Simulation summary

At the r2SCAN level, an added Pt atom in a-SiCN:H (H content 39 at.%) (charge state +1, averaged over the lowest-energy site in each cell) (remark: this method missed its lab check; the glass is a bond-switching model) shows a shortest Pt–X distance (X = any atom) of 2.03 Å.